DFT results

Within DFT-r2SCAN, maxwellite-type NaFeSO<sub>4</sub>F is found to have an average Na binding energy of 2.97 eV atom⁻¹, a relative volume increase over the lattice with all sodium extracted of 10.4 %, an average voltage for full Na extraction of 2.97 V and a V<sub>avg</sub> for complete Na removal of 2.97 V.
Within r²SCAN0, AlYF<sub>6</sub> [R-3, no. 148] is found to have a calculated smallest direct gap of 11.13 eV, a density ρ of 3.29 g/cm3 and an energy relative to competing phases of 41 meV atom⁻¹.